Relaxed structures from a DFT study of CH2CHCHC adsorbed on Al-terminated Ni2Al3(10-11)

They can include metastable forms and reference structures, such as a clean host or a free molecule. Learned potentials proposed many of the starting structures, and made any amorphous part.

A slab (Al60C4H4Ni30), relaxed in rev-vdW-DF2 with the first 50 atoms held:
98
Lattice="11.7163 0 0 -5.5533 10.3166 0 0 0 25" pbc="T T F"
Al 5.361 1.13 6
Al 1.908 3.193 6
Al -1.546 5.256 6
Al 6.716 7.32 6
Al 3.262 9.383 6
Al 2.685 0.572 6.107
Al 8.154 1.882 6.054
Al -0.769 2.635 6.107
Al 4.7 3.946 6.054
Al 7.493 4.698 6.107
Al 1.246 6.009 6.054
Al 4.039 6.762 6.107
Al -2.208 8.072 6.054
Al 0.585 8.825 6.107
Al 6.055 10.136 6.054
Ni 9.837 0.777 7.418
Ni 6.383 2.841 7.418
Ni 2.929 4.904 7.418
Ni -0.524 6.967 7.418
Ni -3.978 9.031 7.418
Ni 7.162 0.221 7.528
Ni 3.708 2.284 7.528
Ni 0.254 4.348 7.528
Ni -3.2 6.411 7.528
Ni 5.063 8.474 7.528
Al 2.598 0.427 8.839
Al -0.856 2.49 8.839
Al 7.407 4.553 8.839
Al 3.953 6.617 8.839
Al 0.499 8.68 8.839
Al 5.391 1.179 8.892
Al 8.184 1.932 8.946
Al 1.937 3.243 8.892
Al 4.73 3.995 8.946
Al -1.517 5.306 8.892
Al 1.276 6.059 8.946
Al 6.746 7.369 8.892
Al -2.178 8.122 8.946
Al 3.292 9.433 8.892
Al 6.085 10.185 8.946
Ni 7.074 0.074 10.257
Ni 3.62 2.138 10.257
Ni 0.166 4.201 10.257
Ni -3.287 6.264 10.257
Ni 4.975 8.328 10.257
Ni 0.945 1.582 10.366
Ni 9.207 3.645 10.366
Ni 5.753 5.708 10.366
Ni 2.299 7.771 10.366
Ni -1.155 9.835 10.366
Al 8.101 1.794 11.637
Al 4.642 3.87 11.649
Al -2.247 7.985 11.649
Al 6.002 10.047 11.637
Al 2.611 0.441 11.704
Al -0.829 2.535 11.732
Al 7.413 4.572 11.704
Al 1.181 5.899 11.719
Al 3.96 6.623 11.695
Al 0.501 8.689 11.695
Al 5.414 1.221 11.771
Al 1.975 3.282 11.771
Al -1.5 5.358 11.77
Al 6.771 7.409 11.771
Al 3.311 9.465 11.764
Ni 0.828 1.393 13.162
Ni 9.097 3.453 13.161
Ni 5.679 5.522 13.201
Ni 2.194 7.596 13.185
Ni -1.284 9.681 13.201
Ni 9.872 0.835 13.271
Ni 6.4 2.947 13.279
Ni 2.961 5.029 13.264
Ni -0.429 7.054 13.263
Ni -3.892 9.096 13.279
Al 7.967 1.622 14.414
Al 4.469 3.711 14.429
Al 4.116 6.836 14.427
Al -2.304 7.757 14.429
Al 0.614 8.928 14.427
Al 5.914 9.847 14.414
Al 2.683 0.7 14.468
Al 5.311 1.149 14.475
Al -0.804 2.577 14.496
Al 1.758 3.286 14.453
Al 7.607 4.758 14.468
Al -1.394 5.169 14.452
Al 6.757 7.284 14.475
Al 3.246 9.357 14.471
Al 1.21 5.948 14.819
C 0.108 4.104 15.424
C 1.448 6.353 16.781
C 0.175 4.225 16.913
H 2.518 6.439 17.061
H 1.018 7.338 17.058
H -0.296 3.442 17.523
C 0.785 5.251 17.546
H 0.789 5.266 18.642

A slab (Al60C4H4Ni30), relaxed in rev-vdW-DF2 with the first 50 atoms held:
98
Lattice="11.7163 0 0 -5.5533 10.3166 0 0 0 25" pbc="T T F"
Al 5.361 1.13 6
Al 1.908 3.193 6
Al -1.546 5.256 6
Al 6.716 7.32 6
Al 3.262 9.383 6
Al 2.685 0.572 6.107
Al 8.154 1.882 6.054
Al -0.769 2.635 6.107
Al 4.7 3.946 6.054
Al 7.493 4.698 6.107
Al 1.246 6.009 6.054
Al 4.039 6.762 6.107
Al -2.208 8.072 6.054
Al 0.585 8.825 6.107
Al 6.055 10.136 6.054
Ni 9.837 0.777 7.418
Ni 6.383 2.841 7.418
Ni 2.929 4.904 7.418
Ni -0.524 6.967 7.418
Ni -3.978 9.031 7.418
Ni 7.162 0.221 7.528
Ni 3.708 2.284 7.528
Ni 0.254 4.348 7.528
Ni -3.2 6.411 7.528
Ni 5.063 8.474 7.528
Al 2.598 0.427 8.839
Al -0.856 2.49 8.839
Al 7.407 4.553 8.839
Al 3.953 6.617 8.839
Al 0.499 8.68 8.839
Al 5.391 1.179 8.892
Al 8.184 1.932 8.946
Al 1.937 3.243 8.892
Al 4.73 3.995 8.946
Al -1.517 5.306 8.892
Al 1.276 6.059 8.946
Al 6.746 7.369 8.892
Al -2.178 8.122 8.946
Al 3.292 9.433 8.892
Al 6.085 10.185 8.946
Ni 7.074 0.074 10.257
Ni 3.62 2.138 10.257
Ni 0.166 4.201 10.257
Ni -3.287 6.264 10.257
Ni 4.975 8.328 10.257
Ni 0.945 1.582 10.366
Ni 9.207 3.645 10.366
Ni 5.753 5.708 10.366
Ni 2.299 7.771 10.366
Ni -1.155 9.835 10.366
Al 2.583 0.413 11.642
Al 8.11 1.801 11.647
Al 5.992 10.054 11.63
Al 5.424 1.228 11.743
Al -0.859 2.515 11.701
Al 4.645 3.861 11.654
Al 7.435 4.599 11.749
Al 1.205 5.913 11.651
Al 3.96 6.62 11.701
Al 6.753 7.425 11.745
Al -2.27 7.944 11.714
Al 0.515 8.669 11.687
Al 1.962 3.254 11.848
Al -1.471 5.343 11.77
Al 3.31 9.47 11.782
Ni -1.231 9.681 13.085
Ni 0.801 1.412 13.162
Ni 6.434 2.904 13.244
Ni 9.107 3.484 13.206
Ni 5.653 5.518 13.224
Ni 2.205 7.579 13.181
Ni -3.903 9.088 13.239
Ni 9.895 0.873 13.278
Ni 2.97 4.996 13.285
Ni -0.51 7.089 13.336
Al 2.684 0.644 14.286
Al 5.328 1.106 14.45
Al 7.996 1.64 14.44
Al 4.535 3.685 14.436
Al 1.046 5.707 14.424
Al 4.144 6.882 14.437
Al 6.941 7.207 14.422
Al 0.649 8.895 14.424
Al 5.889 9.78 14.372
Al -0.701 2.781 14.454
Al -1.744 5.407 14.453
Al 3.231 9.387 14.493
Al 1.936 3.152 14.638
Al 7.449 4.606 14.582
Al -2.168 8.254 14.81
C 3.621 2.061 15.378
C 4.351 1.429 16.513
H -3.296 9.807 16.538
C -2.273 9.391 16.638
C 4.261 0.118 16.97
H 5.1 2.037 17.043
H -2.313 8.634 17.438
H -0.529 10.157 17.705

A slab (Al60C4H4Ni30), relaxed in rev-vdW-DF2 with the first 50 atoms held:
98
Lattice="11.7163 0 0 -5.5533 10.3166 0 0 0 25" pbc="T T F"
Al 5.361 1.13 6
Al 1.908 3.193 6
Al -1.546 5.256 6
Al 6.716 7.32 6
Al 3.262 9.383 6
Al 2.685 0.572 6.107
Al 8.154 1.882 6.054
Al -0.769 2.635 6.107
Al 4.7 3.946 6.054
Al 7.493 4.698 6.107
Al 1.246 6.009 6.054
Al 4.039 6.762 6.107
Al -2.208 8.072 6.054
Al 0.585 8.825 6.107
Al 6.055 10.136 6.054
Ni 9.837 0.777 7.418
Ni 6.383 2.841 7.418
Ni 2.929 4.904 7.418
Ni -0.524 6.967 7.418
Ni -3.978 9.031 7.418
Ni 7.162 0.221 7.528
Ni 3.708 2.284 7.528
Ni 0.254 4.348 7.528
Ni -3.2 6.411 7.528
Ni 5.063 8.474 7.528
Al 2.598 0.427 8.839
Al -0.856 2.49 8.839
Al 7.407 4.553 8.839
Al 3.953 6.617 8.839
Al 0.499 8.68 8.839
Al 5.391 1.179 8.892
Al 8.184 1.932 8.946
Al 1.937 3.243 8.892
Al 4.73 3.995 8.946
Al -1.517 5.306 8.892
Al 1.276 6.059 8.946
Al 6.746 7.369 8.892
Al -2.178 8.122 8.946
Al 3.292 9.433 8.892
Al 6.085 10.185 8.946
Ni 7.074 0.074 10.257
Ni 3.62 2.138 10.257
Ni 0.166 4.201 10.257
Ni -3.287 6.264 10.257
Ni 4.975 8.328 10.257
Ni 0.945 1.582 10.366
Ni 9.207 3.645 10.366
Ni 5.753 5.708 10.366
Ni 2.299 7.771 10.366
Ni -1.155 9.835 10.366
Al 4.66 3.866 11.645
Al 1.195 5.921 11.64
Al 2.582 0.421 11.672
Al 8.097 1.792 11.688
Al -0.851 2.509 11.71
Al 7.43 4.595 11.746
Al 3.969 6.626 11.698
Al -2.287 7.954 11.71
Al 0.511 8.69 11.686
Al 3.33 9.482 11.745
Al 6.008 10.059 11.651
Al 5.412 1.224 11.757
Al 1.968 3.281 11.777
Al -1.48 5.337 11.753
Al 6.756 7.426 11.771
Ni -1.253 9.66 13.095
Ni 0.832 1.417 13.197
Ni 9.084 3.473 13.239
Ni 5.646 5.541 13.203
Ni 2.208 7.582 13.159
Ni 9.891 0.888 13.278
Ni 6.443 2.904 13.253
Ni 2.994 5 13.285
Ni -0.523 7.06 13.254
Ni -3.892 9.117 13.322
Al 2.778 0.704 14.369
Al 5.423 1.055 14.43
Al 4.56 3.65 14.428
Al -1.715 5.373 14.441
Al 1.043 5.745 14.392
Al 4.127 6.921 14.44
Al 0.596 8.767 14.437
Al 3.165 9.45 14.4
Al 5.868 9.824 14.416
Al -0.725 2.767 14.464
Al 1.893 3.205 14.485
Al 6.88 7.248 14.455
Al 8.03 1.679 14.597
Al 7.434 4.654 14.569
Al -2.156 8.136 14.803
C 6.966 0.105 15.401
C 1.185 9.45 16.504
C -1.417 8.883 16.631
H -1.714 9.947 16.591
C 0.043 8.74 16.886
H 2.088 9.07 17.008
H -1.968 8.408 17.458
H 0.285 7.907 17.557

A slab (Al60C4H4Ni30), relaxed in rev-vdW-DF2 with the first 50 atoms held:
98
Lattice="11.7163 0 0 -5.5533 10.3166 0 0 0 25" pbc="T T F"
Al 5.361 1.13 6
Al 1.908 3.193 6
Al -1.546 5.256 6
Al 6.716 7.32 6
Al 3.262 9.383 6
Al 2.685 0.572 6.107
Al 8.154 1.882 6.054
Al -0.769 2.635 6.107
Al 4.7 3.946 6.054
Al 7.493 4.698 6.107
Al 1.246 6.009 6.054
Al 4.039 6.762 6.107
Al -2.208 8.072 6.054
Al 0.585 8.825 6.107
Al 6.055 10.136 6.054
Ni 9.837 0.777 7.418
Ni 6.383 2.841 7.418
Ni 2.929 4.904 7.418
Ni -0.524 6.967 7.418
Ni -3.978 9.031 7.418
Ni 7.162 0.221 7.528
Ni 3.708 2.284 7.528
Ni 0.254 4.348 7.528
Ni -3.2 6.411 7.528
Ni 5.063 8.474 7.528
Al 2.598 0.427 8.839
Al -0.856 2.49 8.839
Al 7.407 4.553 8.839
Al 3.953 6.617 8.839
Al 0.499 8.68 8.839
Al 5.391 1.179 8.892
Al 8.184 1.932 8.946
Al 1.937 3.243 8.892
Al 4.73 3.995 8.946
Al -1.517 5.306 8.892
Al 1.276 6.059 8.946
Al 6.746 7.369 8.892
Al -2.178 8.122 8.946
Al 3.292 9.433 8.892
Al 6.085 10.185 8.946
Ni 7.074 0.074 10.257
Ni 3.62 2.138 10.257
Ni 0.166 4.201 10.257
Ni -3.287 6.264 10.257
Ni 4.975 8.328 10.257
Ni 0.945 1.582 10.366
Ni 9.207 3.645 10.366
Ni 5.753 5.708 10.366
Ni 2.299 7.771 10.366
Ni -1.155 9.835 10.366
Al 4.661 3.858 11.649
Al 1.194 5.92 11.637
Al -2.261 7.984 11.637
Al 5.997 10.06 11.649
Al 2.605 0.445 11.704
Al 8.088 1.772 11.719
Al -0.848 2.496 11.695
Al 7.409 4.563 11.695
Al 3.966 6.631 11.704
Al 0.526 8.725 11.732
Al 5.408 1.232 11.771
Al 1.963 3.283 11.771
Al -1.497 5.339 11.764
Al 6.769 7.411 11.771
Al 3.33 9.472 11.77
Ni 0.871 1.395 13.201
Ni 9.102 3.469 13.185
Ni 5.624 5.555 13.201
Ni 2.183 7.583 13.161
Ni -1.265 9.643 13.162
Ni 9.868 0.902 13.264
Ni 6.479 2.927 13.263
Ni 3.016 4.969 13.279
Ni -0.49 7.025 13.271
Ni -3.962 9.137 13.279
Al -0.692 2.709 14.427
Al 4.604 3.63 14.429
Al 7.522 4.801 14.427
Al 1.106 5.721 14.414
Al -2.395 7.812 14.414
Al 5.823 9.901 14.429
Al 2.799 0.631 14.468
Al 5.514 1.042 14.453
Al 1.948 3.158 14.475
Al -1.562 5.23 14.471
Al 4.038 6.89 14.468
Al 6.665 7.339 14.475
Al 0.551 8.767 14.496
Al 3.113 9.476 14.452
Al 8.117 1.822 14.819
C 1.463 10.294 15.424
C 8.354 2.228 16.78
C 7.093 0.092 16.913
H 9.422 2.328 17.063
H 7.911 3.207 17.057
C 7.704 1.118 17.546
H 1.079 9.621 17.523
H 7.717 1.127 18.642
